Q: What does DFT-LDA give for triclinic LiCuGeSe<sub>3</sub> (space group P1, No. 1)?
A: The calculated E<sub>g</sub> is 0.2 eV.